Within PBEsol, the band of the symmetric C-H stretch of CH2 bonded to two C (mixed with the C-H stretch of CH2 bonded to two C; one mode per cell) at the reacting site after the step O-H* + Ir(MeCp)(chd) → O-Ir(chd)* + MeCpH (chd = 1,3-cyclohexadiene) on (101)-oriented alpha-cristobalite SiO2 with 4.9 Q3 Si-OH surface sites per nm² (1.6 nm² supercell) (remark: not checked against measurements; the product may have lower forms) is found to have an IR band intensity per simulation cell (electric field along the surface normal) of 1.5 km/mol.